DFT results

compound; space group; system; functional; result; experiment
Ca2Zn2HfN4; R-3m; -; PBEsol, Reuss's bound at 300 K; PBEsol-calculated K_Reuss at room temperature 146.3 GPa; -
Na3Al2(PO4)3; Cc; -; HSE06 hybrid DFT; total magnetic moment per atom 0.00 μ_B/atom; -
rhombohedral Li4BaBi2; R-3m; -; HSE06 hybrid DFT; "calculated minimum direct band gap 1.19 eV; theoretical density 5.34 g/cm3"; -
orthorhombic CoPd4P; Cmcm; -; r2SCAN meta-GGA; total magnetic moment per atom 0.38 μ_B/atom; -
tetragonal La2Mn2GaGe3; I-4m2; transition: Curie; PBE linear response; Weiss temperature from linear-response exchange parameters 1035 K; -
CsMgBi; P4/nmm; -; HSE06 hybrid DFT; calculated minimum direct band gap 1.11 eV; -
hexagonal Rb(ClO4)Ne; P6_3mc; -; HSE06 hybrid DFT; calculated minimum direct band gap 7.62 eV; -
monoclinic UTa4C5; C2/m; -; r2SCAN meta-GGA; total magnetic moment per atom 0.00 μ_B/atom; -
rhombohedral BaLaMn2O6; R32; -; r2SCAN meta-GGA; total magnetic moment per atom 0.70 μ_B/atom; BaLaMn2O6 (A-site ordered perovskite, tetragonal, P4/mmm): saturation moment per atom = 0.6 μB (in 5 T field, magnetization)
rhombohedral KBrF2; R-3m; -; GGA-PBE; "theoretical density 2.56 g/cm3; E_coh per atom 2.92 eV per atom"; -
tetragonal MnSe; P4/nmm; -; GGA-PBE; total magnetic moment per atom 0.00 μ_B/atom; -
orthorhombic Li2CuO2; Immm; -; HSE06+D3; calculated electronic band gap 3.55 eV; -